DFT results

With DFT (r2SCAN), we obtain for TaMo$_{3}$ in Immm an atomic volume of 16 Å³/atom. Calculations on WMoRu$_{5}$Ir in C2 with DFT-PBEsol yield an electronic DOS in a window of about ±0.4 eV centered on the Fermi energy of 0.844 states/eV per atom and an E − E(Amm2 ordering) of 0.383 meV per atom.